According to HSE, Fe2Mn2Ni (#107) (+1% [001] uniaxial strain, lateral dimensions fixed) has a calculated band gap of 0.00 eV.
At the GFN1-xTB (tight binding) level, CSi6Sn (#6) (remark: without LO-TO splitting) shows a highest zone-center phonon of 605 cm⁻¹.
At the GGA-PBEsol level, B2Ti2W (#127) shows a phonon-limited resistivity at 300 K of 11.3 μΩ cm.
According to HSE, C2CuLa (#38) has a density of states within about 0.2 eV of the Fermi level of 0.188 states/eV per atom and a mean Fermi velocity of 5.564 10⁵ m/s.